reduced-density amorphous InGaZnO$_4$ (ρ = 4.75 g cm⁻³), O atom (of a hydroxyl; neighbours Ga at 2.04 Å (which has 5 O), In at 2.26 Å (5 O), In at 2.42 Å (6 O); H at 0.976 Å; 0.98 Å from the defect) at interstitial H (charge +1; as a hydroxyl; nearest metals Ga at 2.5 Å, In at 2.8 Å, In at 2.9 Å, In at 3.0 Å and In at 3.0 Å) by r²SCAN (remark: not checked against measurements; a learned potential made the glass; includes a lasting rearrangement of the glass; without the cell's charged background, about 0.2 eV higher per unit of positive charge; with the core hole its sign may differ) -> initial-state contribution to the O 1s binding energy shift from the average over O atoms in the defect-free film 0.72 eV, initial-state O 1s core-level shift (CLS) from the same atom's binding energy in the pristine structure 1.09 eV